Q: What does DFT (PBEsol) give for BaNi4O8 (R-3m)?
A: The mean atomic volume is 13.2 A^3/atom.

Task: estimate the DFT (r2SCAN) result for Zn2VSe4 (I-4).
Answer: crystal density 4.864 g/cm^3, mean NN distance 2.383 Å, lattice parameter along the a axis 5.576 Å, c-axis length 10.93 Å and mean distance d_avg of the 4 nearest atoms from the V site 2.353 Å

Task: estimate the EAM (force field) result for WNi7 (I4/mmm).
Answer: modulus of rigidity (Hill average) 63.85 GPa, E_VRH 172.8 GPa, elastic stiffness c11 220.9 GPa, elastic stiffness c12 194.1 GPa, elastic stiffness c13 177.0 GPa and elastic stiffness c33 230.7 GPa

Q: What does PBEsol+DMFT give for KV2S2O (P4/mmm) ((001)-plane biaxial strain: -0.8%)?
A: The largest local d moment surviving at long times in the paramagnet is 1.906 Bohr magnetons and the maximum short-time (τ = 0) d-shell moment is 2.365 Bohr magnetons.